Ruddlesden–Popper Li₂SrNb₂O₇ in I4/mmm, biaxial ε∥ = +1%, (001) plane by GW (G₀W₀@PBE) => computed smallest valence-to-conduction band gap at the same k-point 3.423 eV
magnesium chromium fluoride MgCrF₅ in C2/c, magnetic configuration: parallel by DFT-r2SCAN => computed band-gap energy 2.54 eV